DFT results

Formula, System, Theory, Remark, ΔE_B(Hf 4f7/2) relative to the substrate line [eV]
pristine monoclinic HfO2(001), "surface Hf atom (bonded to 5 O, and to As of the adsorbate; 0.9 Å below the adsorbate-free surface's top heavy atom) beside intact adsorbed AsH3, θ = 0.95 nm⁻²", HSE06 ΔSCF on r²SCAN+rVV10 geometries, "its lab check passed, but had no case like this; the surface is metastable, as it has a lower form; less sure for a transition metal in a compound", -0.04